First-principles data

Formula; Symmetry; Case; observed; Theory; Remark; Result
1T-TaSe2; P-3m1; -1% biaxial strain in the (0001) plane; unstrained TaSe2 (1T, P-3m1): a = 3.477, c = 6.272 Å, density 8.569 g/cm³; PBE+D3(BJ); -; "cell parameter a 3.406 Å; cell parameter along the c axis 6.182 Å; crystal density 9.062 g/cm^3; average nearest-neighbor distance 2.590 Å; smallest first-neighbour distance of tantalum 2.590 Å; maximum first-shell bond length around tantalum 2.590 Å"
Ge5SiN8; Pm; +1% biaxial strain in the (100) plane; -; PET-OMAD-S (machine-learned potential); -; average volume per atom 12.2 Å3/atom
zinc silicon nitride (ZnSiN2); P3m1, trigonal; -; -; GW (G₀W₀@PBE); -; calculated energy gap 1.78 eV
CdNSe3; C2/m, monoclinic; -; -; PBE+D3(BJ); -; "crystal density 5.577 g/cm^3; average nearest-neighbor distance 2.064 Å; cell parameter a 6.150 Å; cell parameter along the b axis 10.64 Å; cell parameter along the c axis 7.011 Å; angle between the a and c axes of the conventional cell 109.4 °"
Zr2Ti3N5; I4/mmm; +1.5% biaxial strain in the (001) plane; -; PET-MAD-S 1.6 (machine-learned potential); -; average volume per atom 11.0 Å3/atom
cubic perovskite strontium zirconate; -; -; -; LAK; without LO-TO splitting; ω_max(Γ) 545 cm-1
Ba2TiSnO6; Fm-3m; +0.8% biaxial strain in the (001) plane; -; GGA-PBEsol; -; "crystal density 6.657 g/cm^3; average nearest-neighbor distance 2.163 Å; smallest first-neighbour distance of titanium 1.959 Å; maximum first-shell bond length around titanium 1.987 Å; out-of-plane strain ε⊥ for the (001) orientation -0.523 %"
VNbCB; R3m; -; -; PET-OMAD-S (machine-learned potential); -; lowest ω_opt(Γ) (< 0 if imaginary) 191.0 cm-1